First-principles data

CdAg2GeSeTe3(010) in Cm (film 8.8 angstroms in thickness) was studied in HSE06, where its average nearest-neighbor distance equals 2.592 Å, its film thickness (nucleus to nucleus) equals 8.875 Å and its shortest interatomic distance equals 2.485 Å.
A Bi_Te center (site 2 of 3) in Cd4SeTe3 in Pc (1-in-12 replacement) was studied in r2SCAN+rVV10, where its energy of substitution equals 2.01 eV.
Within HSE06, Ta2NbV2C5 in I4/mmm is found to have a calculated band gap of 0.00 eV.
Within r2SCAN, ZnAg4(001) in C2/m (film 9.0 angstroms in thickness) is found to have a γ_surf of 1.13 J m⁻².